DFT results

Formula, Space group, System, Functional, Remark, Mean in-plane stress (negative in compression) [GPa]
GaAl2, P-3m1, -1.2% biaxial strain in the (0001) plane, DFT (PBEsol), "doubtful: the k-mesh, or the interpolation on it, may be too coarse", -2.284
orthorhombic ordered Zr0.25Hf0.75O2, No. 21, "biaxial ε_∥ = +2%, (010) plane", DFT (PBEsol), -, 5.740